Relaxed structures from a DFT study of interstitial Ar in Ga3AlAs4 (P-43m)

They can include metastable forms and reference structures, such as a clean host or a free molecule. Learned potentials proposed many of the starting structures, and made any amorphous part.

A periodic cell (Al6ArAs24Ga18), relaxed in r2SCAN:
49
Lattice="-5.6712 -5.6712 5.6712 -5.6712 5.6712 5.6712 -5.6712 0 -11.3425" pbc="T T T"
As -7.114 1.426 -7.096
Ga -8.629 -2.724 -5.773
Al -5.697 0.049 -5.654
Ga -8.534 2.803 -5.669
As -10.039 -4.251 -4.254
As -7.109 -1.309 -4.234
As -9.95 1.422 -4.243
Ga -11.371 2.838 -2.862
Ga -11.398 -2.83 -2.845
Ga -8.52 0.049 -2.813
Ga -2.818 0.029 -2.84
Ga -5.669 2.801 -2.81
Ga -5.573 -2.726 -2.714
As -9.898 -1.46 -1.456
As -12.789 1.417 -1.518
As -15.597 -1.4 -1.4
As -7.087 1.423 -1.385
As -7.095 -4.25 -1.308
As -4.194 -1.323 -1.332
As -10.007 4.181 -1.319
Al -11.284 -0.069 -0.054
Ga -8.51 -2.824 0.043
Al -5.682 0.038 0.048
Al -0.043 0.011 -0.02
Ga -8.46 2.839 0.044
As -9.924 -4.248 1.431
As -12.775 -1.53 1.435
As -7.095 -1.397 1.431
As -1.424 -1.393 1.42
Ar -12.752 1.406 1.407
As -4.262 1.466 1.428
As -9.821 1.421 1.451
As -7.074 4.268 1.452
Ga -5.693 -2.824 2.815
Ga -2.842 0.036 2.806
Ga -14.299 -0.108 2.95
Ga -8.473 0.007 2.875
Ga -5.669 2.857 2.872
As -7.097 -4.222 4.242
As -4.336 -1.322 4.187
As -9.94 -1.399 4.254
As -7.095 1.45 4.286
Ga -8.527 -2.816 5.652
Al -11.339 0.003 5.71
Al -5.709 0.028 5.697
Ga -8.502 2.851 5.707
As -7.118 -1.413 7.075
As -9.937 1.436 7.091
Ga -8.536 -0.001 8.472

A periodic cell (Al6ArAs24Ga18, charge +1, atomic moments summing to 0.6 μB), relaxed in r2SCAN:
49
Lattice="-5.6712 -5.6712 5.6712 -5.6712 5.6712 5.6712 -5.6712 0 -11.3425" pbc="T T T"
As -7.111 1.427 -7.086
Ga -8.645 -2.74 -5.789
Al -5.694 0.046 -5.656
Ga -8.545 2.813 -5.678
As -10.037 -4.267 -4.256
As -7.116 -1.333 -4.234
As -9.945 1.421 -4.241
As -4.257 1.421 -4.24
Ga -11.399 -2.835 -2.863
Ga -11.39 2.831 -2.861
Ga -8.524 0.049 -2.81
Ga -2.805 0.037 -2.834
Ga -5.655 2.814 -2.804
Ga -5.557 -2.736 -2.697
As -9.897 -1.478 -1.463
As -12.795 1.403 -1.516
As -15.603 -1.401 -1.404
As -7.09 1.425 -1.397
As -7.094 -4.26 -1.307
As -4.188 -1.307 -1.331
As -10.012 4.163 -1.317
Al -11.275 -0.066 -0.064
Ga -8.5 -2.822 0.045
Al -0.05 0.007 -0.03
Al -5.672 0.048 0.053
Ga -8.462 2.836 0.057
As -12.78 -1.522 1.439
As -7.094 -1.389 1.426
As -1.427 -1.382 1.425
Ar -12.75 1.408 1.412
As -4.258 1.482 1.428
As -9.82 1.406 1.451
As -7.077 4.27 1.452
Ga -5.689 -2.822 2.814
Ga -2.852 0.043 2.802
Ga -8.465 0.007 2.883
Ga -5.673 2.858 2.869
Ga -14.312 -0.102 2.967
As -7.091 -4.209 4.244
As -4.336 -1.313 4.187
As -9.935 -1.394 4.257
As -7.095 1.459 4.283
Ga -8.523 -2.813 5.651
Al -11.333 0 5.719
Al -5.714 0.035 5.688
Ga -8.506 2.847 5.703
As -7.112 -1.406 7.074
As -9.934 1.443 7.094
Ga -8.543 -0.013 8.467

A periodic cell (Al6ArAs24Ga18, charge +1, atomic moments summing to 0.6 μB), relaxed in r2SCAN with forces of up to 0.10 eV/Å left:
49
Lattice="-5.6712 -5.6712 5.6712 -5.6712 5.6712 5.6712 -5.6712 0 -11.3425" pbc="T T T"
As -7.062 -1.397 -9.907
Ga -8.503 -0.025 -8.492
As -7.099 1.386 -7.092
As -9.888 -1.404 -7.021
Al -5.71 -0.165 -5.794
Ga -8.659 2.789 -5.816
Ga -8.496 -2.869 -5.641
Al -11.303 -0.008 -5.624
As -4.247 1.177 -4.42
As -9.903 -4.286 -4.232
As -7.079 -1.464 -4.234
As -9.899 1.382 -4.235
As -12.649 -1.431 -4.144
Ga -6.262 2.188 -3.446
Ga -11.334 2.797 -2.877
Ga -11.28 -2.89 -2.766
Ga -8.539 -0.096 -2.805
Ga -14.089 0.043 -2.804
Ga -2.833 -0.045 -2.812
As -9.911 4.168 -1.488
As -9.906 -1.48 -1.351
As -4.233 -1.445 -1.402
As -7.132 1.331 -1.377
As -12.697 1.432 -1.373
Ga -8.461 -2.883 0.022
Al -11.318 -0.034 0.023
Al -5.631 -0.037 0.01
Ga -8.527 2.833 -0.005
As -12.937 -1.481 1.245
As -4.238 1.401 1.427
As -7.085 4.258 1.385
As -7.056 -1.407 1.471
As -9.864 1.386 1.467
Ar -10.239 -1.754 2.718
Ga -14.166 -0.054 2.841
Ga -11.303 2.819 2.839
Ga -5.579 2.94 2.764
Ga -5.632 -2.77 2.921
Ga -8.198 0.246 2.929
As -7.085 -4.243 4.24
As -12.71 1.379 4.244
As -6.854 1.621 4.335
As -9.211 -0.772 5.007
Al -5.67 -5.661 5.671
Ga -8.468 2.869 5.708
Ga -8.387 -2.894 5.797
Al -11.318 0.115 5.808
As -9.876 1.519 7.201
As -9.923 -1.331 9.855

A periodic cell (Al6ArAs24Ga18, charge +1, atomic moments summing to 0.6 μB), relaxed in r2SCAN:
49
Lattice="-5.6712 -5.6712 5.6712 -5.6712 5.6712 5.6712 -5.6712 0 -11.3425" pbc="T T T"
As -7.085 -1.399 -9.859
Ga -8.496 0.023 -8.485
As -7.097 1.418 -7.089
As -9.752 -1.393 -6.906
Al -5.879 -0.214 -5.727
Ga -8.529 2.797 -5.685
Ga -8.485 -2.969 -5.582
Al -11.299 0.031 -5.635
As -4.547 1.124 -4.255
As -9.986 -4.32 -4.245
As -7.148 -1.56 -4.185
As -9.897 1.408 -4.208
Ga -11.415 -2.83 -2.908
Ga -2.847 -0.048 -2.859
Ga -5.703 2.819 -2.856
Ga -8.483 -0.046 -2.827
Ga -11.348 2.801 -2.818
As -9.991 -1.444 -1.466
As -15.589 -1.406 -1.399
As -4.241 -1.437 -1.377
As -12.745 1.374 -1.4
As -7.103 1.41 -1.404
As -9.942 4.204 -1.41
Ga -9.176 -3.535 -0.581
Al -11.347 -0.04 0.031
Al -0.05 -0.029 -0.012
Al -5.545 0.131 -0.048
Ga -8.526 2.816 0.024
Ar -7.964 -2.646 1.378
As -12.771 -1.483 1.371
As -9.91 1.385 1.445
As -4.162 1.522 1.423
As -7.086 4.225 1.413
As -6.334 -0.667 2.073
Ga -14.21 -0.123 2.752
Ga -11.322 2.812 2.872
Ga -5.651 2.864 2.86
Ga -5.451 -2.786 3.037
Ga -8.451 0.174 2.989
As -7.086 -4.242 4.22
As -9.902 -1.409 4.21
As -12.776 1.278 4.162
As -7.052 1.559 4.405
Ga -8.447 -2.776 5.635
Al -11.351 -0.037 5.678
Ga -8.512 2.894 5.789
As -7.093 -1.366 7.059
As -9.953 1.433 7.108
Ga -8.52 0.003 8.514

A periodic cell (Al12ArAs48Ga36), relaxed in r2SCAN:
97
Lattice="5.6712 11.3425 5.6712 5.6712 5.6712 -11.3425 -5.6712 11.3425 -5.6712" pbc="T T T"
As 1.316 18.425 -15.59
Ga 2.726 16.895 -14.067
As 4.236 12.749 -12.748
As 1.329 15.52 -12.671
As 4.247 18.429 -12.658
As 4.246 24.115 -12.743
Al 5.647 11.361 -11.325
Ga 2.841 14.152 -11.316
Al -0.031 17.024 -11.313
Al 5.672 16.999 -11.311
Ga 2.817 19.848 -11.3
Al 5.642 22.701 -11.31
As 4.249 9.926 -9.932
As 1.417 12.741 -9.927
As 7.081 12.769 -9.928
As -1.436 15.598 -9.927
As 4.248 15.584 -9.912
As 1.406 18.415 -9.904
As 7.089 18.425 -9.917
As 4.242 21.268 -9.905
As 7.064 24.094 -9.905
Ga 5.634 8.508 -8.494
Ga 2.851 11.345 -8.521
Ga 8.497 11.373 -8.495
Ga 0 14.178 -8.543
Ga 5.671 14.171 -8.508
Ga 2.821 16.986 -8.493
Ga 5.665 19.84 -8.502
Ga 2.816 22.673 -8.493
Ga 8.496 22.676 -8.502
Ga 5.63 25.495 -8.499
As -1.429 12.752 -7.199
As 4.243 7.079 -7.078
As 1.465 9.877 -7.139
As 7.091 9.913 -7.091
As 4.272 12.746 -7.098
As 1.402 15.577 -7.075
As 7.085 15.588 -7.091
As 4.248 18.414 -7.095
As 9.913 18.422 -7.096
As 1.401 21.254 -7.085
As 7.082 21.259 -7.086
As 4.231 24.082 -7.075
Ga -2.946 14.278 -5.778
Ga 2.844 8.494 -5.664
Al 0.066 11.265 -5.743
Al 5.676 11.323 -5.679
Ga 2.882 14.178 -5.683
Ga 8.486 14.171 -5.656
Al 0.003 17.042 -5.677
Al 5.681 17.013 -5.682
Al 11.308 16.999 -5.675
Ga 2.836 19.838 -5.684
Ga 8.508 19.846 -5.674
Al 5.669 22.674 -5.673
As 1.418 7.083 -4.265
As -1.426 9.806 -4.25
As 4.266 9.912 -4.258
Ar -1.397 12.733 -4.272
As 1.529 12.757 -4.253
As 4.274 15.605 -4.263
As 1.422 18.439 -4.253
As 7.096 18.418 -4.265
As 4.252 21.25 -4.275
As 7.072 12.743 -4.249
As 9.907 15.584 -4.249
As -1.421 15.69 -4.249
Ga 2.84 5.69 -2.855
Ga 2.863 17.03 -2.856
Ga 5.672 19.834 -2.861
Ga 2.82 22.667 -2.881
Ga 0.001 8.461 -2.823
Ga 5.663 8.495 -2.837
Ga 2.873 11.327 -2.827
Ga 5.667 14.174 -2.835
Ga 8.502 17.006 -2.829
Ga 0.005 19.851 -2.822
Ga 0.111 14.278 -2.726
As 1.334 4.329 -1.487
As 4.243 7.095 -1.42
As 1.405 9.927 -1.425
As 4.262 12.755 -1.404
As 7.081 15.591 -1.416
As 4.267 18.427 -1.43
As 1.421 21.269 -1.408
As 1.486 15.679 -1.339
Ga 2.823 8.512 -0.007
Al 5.66 11.328 0.002
Ga 2.85 14.166 0.021
Ga 8.493 14.173 0.002
Al 5.671 17.009 -0.005
Ga 2.819 19.8 -0.006
As 4.25 9.913 1.42
As 7.065 12.752 1.403
As 4.25 15.602 1.415
Ga 2.832 11.333 2.833
Ga 5.643 14.164 2.815

A periodic cell (Al12ArAs48Ga36, charge +1, atomic moments summing to 0.6 μB), relaxed in r2SCAN:
97
Lattice="5.6712 11.3425 5.6712 5.6712 5.6712 -11.3425 -5.6712 11.3425 -5.6712" pbc="T T T"
As 1.373 18.422 -15.609
Ga 2.843 11.384 -14.151
Ga 2.758 16.985 -14.165
Ga -0.039 14.257 -14.109
As 4.257 12.8 -12.741
As 1.384 15.63 -12.698
As 4.182 18.396 -12.712
Ga 2.843 8.529 -11.361
Al 0.003 11.372 -11.355
Ga 2.837 14.208 -11.327
Al -0.013 17.064 -11.312
Ga 2.804 19.909 -11.328
Al 5.654 22.823 -11.213
As 4.262 9.952 -9.942
As 1.419 12.782 -9.928
As -1.419 15.616 -9.924
As 4.262 15.624 -9.92
As 1.419 18.462 -9.906
As 7.087 18.456 -9.92
As 4.258 21.293 -9.917
As 7.085 24.225 -9.818
Ga 0.11 8.599 -8.603
Ga 2.824 5.69 -8.514
Ga 5.646 8.516 -8.518
Ga 8.474 11.317 -8.496
Ga 2.887 11.408 -8.526
Ga -0.008 14.186 -8.515
Ga 5.693 14.208 -8.509
Ga 2.841 17.034 -8.501
Ga 5.669 19.869 -8.496
Ga 2.831 22.704 -8.494
As 1.507 9.935 -7.175
As 4.248 7.1 -7.09
As 7.048 9.934 -7.084
As -1.452 12.749 -7.136
As 4.282 12.804 -7.079
As 1.409 15.608 -7.091
As 7.107 15.606 -7.09
As 4.255 18.442 -7.085
As 1.409 21.295 -7.079
As 7.088 21.292 -7.092
As 4.24 24.126 -7.075
Al -0.044 11.212 -5.838
Ga -2.989 14.141 -5.807
Ga 2.824 2.858 -5.667
Ga 2.85 8.529 -5.675
Al 5.668 11.372 -5.654
Ga 2.826 14.195 -5.681
Ga 8.51 14.166 -5.678
Al 0.002 17.006 -5.665
Al 5.676 17.012 -5.688
Al 11.308 17.005 -5.679
Ga 2.827 19.858 -5.68
Al 0.045 5.713 -5.639
Ga -2.846 8.566 -5.645
As 1.385 12.555 -4.443
As -1.617 15.564 -4.417
As 4.257 9.949 -4.25
As 9.904 15.603 -4.254
As 7.104 18.43 -4.298
As 4.256 21.289 -4.29
As 1.454 7.124 -4.23
As -1.422 9.96 -4.239
As 7.088 12.774 -4.244
As 4.255 15.643 -4.226
As 1.447 18.438 -4.22
Ga -0.612 13.565 -3.43
Ar 1.143 15.284 -3.043
Ga 2.812 22.679 -2.883
Ga 0.014 2.834 -2.83
Ga 2.863 5.693 -2.825
Ga 0.001 8.522 -2.834
Ga 5.676 8.537 -2.821
Ga 2.799 11.32 -2.829
Ga 5.68 14.212 -2.835
Ga 3.12 17.31 -2.755
Ga 0.009 19.865 -2.838
As 1.369 4.301 -1.469
As 4.221 12.788 -1.453
As 4.274 7.106 -1.392
As 1.412 9.919 -1.399
As 7.083 15.628 -1.41
As -1.407 18.416 -1.441
As 1.409 21.288 -1.422
As 4.469 18.673 -1.34
As 2.077 16.289 -0.702
Al 0 5.7 -0.001
Ga 2.849 8.516 0.019
Al 0.026 11.346 0.006
Al 5.642 11.367 -0.022
Ga 2.919 14.174 0.089
As 1.425 7.099 1.423
As 4.259 9.945 1.418
As 7.067 12.771 1.393
As 4.316 15.639 1.481
Ga 2.839 11.357 2.836
As 4.256 12.777 4.247

A periodic cell (Al6ArAs24Ga18, charge +1, atomic moments summing to 0.6 μB), relaxed in r2SCAN:
49
Lattice="-5.6712 -5.6712 5.6712 -5.6712 5.6712 5.6712 -5.6712 0 -11.3425" pbc="T T T"
As -7.799 0.793 -6.49
Ga -8.452 -2.817 -5.784
Ga -8.612 2.887 -5.618
Al -5.755 -0.232 -5.429
As -9.839 -4.242 -4.434
As -10 1.436 -4.209
As -4.306 1.398 -4.228
As -7.15 -1.59 -4.074
Ga -10.809 -2.224 -3.424
Ga -2.9 -0.033 -2.828
Ga -8.397 0.158 -2.848
Ga -11.367 2.861 -2.809
Ar -10.992 -3.99 -1.614
As -12.743 1.424 -1.455
As -4.292 -1.44 -1.39
As -9.793 -1.207 -1.429
As -7.032 1.499 -1.391
As -9.962 4.249 -1.384
Ga -8.517 -2.83 0.009
Al -11.371 0.033 -0.004
Al -5.696 -0.007 0.007
Al -0.049 0.012 -0.031
Ga -8.534 2.831 0.014
As -12.762 -1.423 1.4
As -7.116 -1.418 1.429
As -1.424 -1.404 1.425
As -9.946 1.407 1.435
As -4.289 1.433 1.413
As -7.128 4.244 1.44
Ga -5.754 -2.904 2.821
Ga -11.315 -2.793 2.848
Ga -2.966 -0.081 2.769
Ga -14.192 -0.008 2.82
Ga -8.511 0.012 2.841
Ga -5.696 2.851 2.831
Ga -11.351 2.717 2.956
As -7.154 -4.294 4.235
As -4.368 -1.482 4.231
As -7.109 1.459 4.234
As -9.919 -1.389 4.266
As -12.803 1.345 4.318
Ga -8.537 -2.873 5.635
Al -5.711 0.049 5.624
Al -11.367 -0.043 5.714
Ga -8.522 2.844 5.684
As -7.174 -1.36 7.026
As -9.952 1.416 7.083
Ga -8.541 0.044 8.525
As -9.95 -1.399 9.909

A periodic cell (Al6ArAs24Ga18, charge +1, atomic moments summing to 0.6 μB), relaxed in r2SCAN:
49
Lattice="-5.6712 -5.6712 5.6712 -5.6712 5.6712 5.6712 -5.6712 0 -11.3425" pbc="T T T"
Ga -8.478 -0.032 -8.503
As -9.907 -1.436 -7.078
As -7.054 1.35 -7.073
As -9.895 4.1 -6.975
Ga -8.517 -2.889 -5.661
Al -5.645 -0.039 -5.663
Al -11.311 -0.032 -5.623
Ga -8.457 2.701 -5.568
As -9.854 -4.404 -4.309
As -7.107 -1.43 -4.285
As -12.48 -1.71 -4.213
As -9.903 1.343 -4.191
Ga -5.7 -2.81 -2.868
Ga -2.808 0.06 -2.941
Ga -11.123 -3.071 -2.768
Ga -8.473 -0.042 -2.805
Ga -11.321 2.784 -2.845
Ga -5.602 2.804 -2.793
Ga -13.484 -0.721 -2.205
As -7.227 -4.238 -1.571
As -4.279 -1.269 -1.568
As -9.901 -1.434 -1.406
As -7.075 1.415 -1.415
As -9.919 4.21 -1.417
As -12.657 1.376 -1.32
Ga -8.496 -2.816 -0.005
Al -5.681 0.004 -0.001
Ga -8.472 2.831 0.007
Al -11.237 -0.012 0.099
As -5.024 -3.472 0.754
As -9.908 -4.232 1.371
As -12.682 -1.49 1.431
As -7.184 -1.306 1.439
As -4.24 1.369 1.436
As -7.035 4.264 1.418
As -9.894 1.464 1.469
Ga -14.177 -0.128 2.768
Ga -5.646 2.781 2.842
Ga -5.794 -2.708 2.903
Ga -8.549 0.066 2.904
As -7.089 -4.276 4.242
As -9.909 -1.397 4.321
As -7.096 1.425 4.327
Al -11.521 0.054 5.514
Ga -8.556 3.02 5.52
Ga -8.489 -2.883 5.719
Al -5.679 5.629 5.651
As -7.095 4.211 7.084
Ar -8.984 0.349 7.262

A periodic cell (Al6ArAs24Ga18, charge +1, net moment 1 μB), relaxed in HSE06:
49
Lattice="-5.6712 -5.6712 5.6712 -5.6712 5.6712 5.6712 -5.6712 0 -11.3425" pbc="T T T"
As -7.061 -1.405 -9.906
Ga -8.503 -0.019 -8.501
As -7.1 1.38 -7.082
As -9.887 -1.392 -7.02
Al -5.707 -0.165 -5.79
Ga -8.651 2.799 -5.813
Ga -8.494 -2.861 -5.64
Al -11.317 -0.014 -5.625
As -4.249 1.187 -4.423
As -9.894 1.372 -4.25
As -9.901 -4.288 -4.238
As -7.081 -1.453 -4.228
As -12.648 -1.442 -4.141
Ga -6.264 2.183 -3.437
Ga -11.331 2.782 -2.882
Ga -11.281 -2.9 -2.764
Ga -8.545 -0.093 -2.797
Ga -14.086 0.043 -2.813
Ga -2.84 -0.04 -2.814
As -9.916 4.165 -1.49
As -4.228 -1.453 -1.401
As -7.13 1.325 -1.365
As -12.699 1.43 -1.369
As -9.91 -1.487 -1.35
Ga -8.455 -2.881 0.019
Al -11.313 -0.033 0.022
Al -5.623 -0.045 0.009
Ga -8.531 2.833 -0.005
As -12.924 -1.477 1.251
As -4.244 1.407 1.423
As -7.093 4.265 1.382
As -7.057 -1.403 1.469
As -9.866 1.385 1.469
Ar -10.226 -1.754 2.704
Ga -14.169 -0.054 2.841
Ga -11.306 2.818 2.84
Ga -5.581 2.95 2.763
Ga -5.635 -2.764 2.923
Ga -8.2 0.249 2.925
As -7.084 -4.246 4.238
As -12.71 1.374 4.244
As -6.855 1.621 4.332
As -9.21 -0.762 5.004
Al -5.674 -5.661 5.673
Ga -8.469 2.858 5.713
Ga -8.382 -2.889 5.797
Al -11.318 0.114 5.807
As -9.885 1.515 7.204
As -9.921 -1.321 9.857

A periodic cell (Al6ArAs24Ga18), relaxed in HSE06:
49
Lattice="-5.6712 -5.6712 5.6712 -5.6712 5.6712 5.6712 -5.6712 0 -11.3425" pbc="T T T"
As -7.103 1.426 -7.093
Ga -8.632 -2.723 -5.775
Ga -8.523 2.807 -5.666
Al -5.703 0.044 -5.644
As -10.019 -4.251 -4.249
As -7.108 -1.332 -4.233
As -9.947 1.428 -4.243
Ga -11.397 -2.828 -2.853
Ga -11.38 2.835 -2.862
Ga -8.513 0.047 -2.821
Ga -2.815 0.033 -2.847
Ga -5.677 2.807 -2.82
Ga -5.566 -2.722 -2.711
As -9.89 -1.465 -1.464
As -12.792 1.416 -1.502
As -15.593 -1.394 -1.389
As -7.089 1.428 -1.386
As -7.094 -4.251 -1.329
As -4.187 -1.313 -1.327
As -10.02 4.171 -1.31
Al -11.28 -0.072 -0.06
Ga -8.504 -2.829 0.038
Al -5.689 0.038 0.047
Al -0.037 0.018 -0.011
Ga -8.467 2.835 0.052
As -9.926 -4.245 1.427
As -12.776 -1.508 1.433
As -7.097 -1.398 1.435
As -1.427 -1.39 1.416
Ar -12.75 1.403 1.407
As -4.267 1.463 1.425
As -7.067 4.266 1.449
As -9.838 1.415 1.453
Ga -5.694 -2.83 2.816
Ga -2.839 0.043 2.807
Ga -8.477 0.008 2.876
Ga -5.664 2.859 2.877
Ga -14.304 -0.115 2.957
As -7.098 -4.226 4.248
As -4.34 -1.317 4.181
As -9.949 -1.398 4.251
As -7.09 1.445 4.286
Ga -8.533 -2.815 5.651
Al -11.344 0.008 5.704
Al -5.705 0.031 5.7
Ga -8.502 2.845 5.706
As -7.121 -1.41 7.069
As -9.938 1.429 7.091
Ga -8.533 -0.001 8.476

A periodic cell (Al6ArAs24Ga18, charge +1, net moment 1 μB), relaxed in DD-RSH-CAM:
49
Lattice="-5.6712 -5.6712 5.6712 -5.6712 5.6712 5.6712 -5.6712 0 -11.3425" pbc="T T T"
As -7.059 -1.402 -9.91
Ga -8.503 -0.019 -8.501
As -7.098 1.378 -7.077
As -9.888 -1.389 -7.015
Al -5.705 -0.166 -5.791
Ga -8.653 2.802 -5.815
Ga -8.494 -2.86 -5.638
Al -11.316 -0.013 -5.623
As -4.246 1.184 -4.426
As -9.889 1.368 -4.25
As -9.903 -4.292 -4.24
As -7.078 -1.447 -4.229
As -12.649 -1.443 -4.148
Ga -6.263 2.182 -3.442
Ga -11.332 2.78 -2.885
Ga -11.281 -2.901 -2.763
Ga -8.541 -0.091 -2.789
Ga -14.083 0.046 -2.816
Ga -2.84 -0.042 -2.813
As -9.918 4.165 -1.491
As -4.231 -1.452 -1.399
As -7.119 1.332 -1.359
As -12.695 1.429 -1.363
As -9.913 -1.485 -1.344
Ga -8.453 -2.882 0.02
Al -11.313 -0.033 0.025
Al -5.625 -0.048 0.009
Ga -8.534 2.832 -0.004
As -12.921 -1.471 1.251
As -4.25 1.401 1.419
As -7.094 4.267 1.377
As -7.059 -1.4 1.467
As -9.868 1.378 1.469
Ar -10.224 -1.758 2.706
Ga -14.167 -0.054 2.843
Ga -11.306 2.818 2.838
Ga -5.581 2.953 2.76
Ga -5.636 -2.761 2.923
Ga -8.201 0.247 2.928
As -7.081 -4.249 4.237
As -12.708 1.373 4.244
As -6.848 1.62 4.337
As -9.215 -0.758 5.009
Al -5.675 -5.659 5.672
Ga -8.471 2.856 5.712
Ga -8.388 -2.894 5.79
Al -11.323 0.113 5.804
As -9.89 1.512 7.202
As -9.924 -1.312 9.856

A periodic cell (Al6ArAs24Ga18), relaxed in DD-RSH-CAM:
49
Lattice="-5.6712 -5.6712 5.6712 -5.6712 5.6712 5.6712 -5.6712 0 -11.3425" pbc="T T T"
As -7.1 1.424 -7.091
Ga -8.631 -2.724 -5.774
Ga -8.523 2.807 -5.666
Al -5.704 0.044 -5.644
As -10.018 -4.255 -4.253
As -7.105 -1.333 -4.236
As -9.948 1.425 -4.245
Ga -11.395 -2.828 -2.854
Ga -11.379 2.836 -2.862
Ga -8.513 0.045 -2.821
Ga -2.816 0.032 -2.848
Ga -5.676 2.808 -2.82
Ga -5.567 -2.723 -2.713
As -9.893 -1.463 -1.461
As -12.789 1.414 -1.498
As -15.595 -1.391 -1.386
As -7.087 1.426 -1.385
As -7.091 -4.255 -1.33
As -4.191 -1.31 -1.324
As -10.023 4.174 -1.307
Al -11.283 -0.07 -0.058
Ga -8.503 -2.829 0.036
Al -5.689 0.039 0.048
Al -0.037 0.018 -0.011
Ga -8.467 2.835 0.051
As -9.929 -4.247 1.423
As -12.774 -1.504 1.432
As -7.094 -1.396 1.432
As -1.424 -1.388 1.413
Ar -12.753 1.406 1.41
As -4.269 1.461 1.423
As -7.064 4.268 1.447
As -9.843 1.414 1.45
Ga -5.694 -2.83 2.817
Ga -2.838 0.043 2.807
Ga -8.478 0.008 2.877
Ga -5.663 2.859 2.879
Ga -14.303 -0.115 2.956
As -4.342 -1.314 4.184
As -7.096 -4.229 4.25
As -9.953 -1.394 4.253
As -7.088 1.443 4.289
Ga -8.533 -2.815 5.65
Al -11.344 0.008 5.704
Al -5.705 0.031 5.701
Ga -8.502 2.845 5.706
As -7.118 -1.408 7.066
As -9.94 1.426 7.089
Ga -8.533 -0.002 8.476
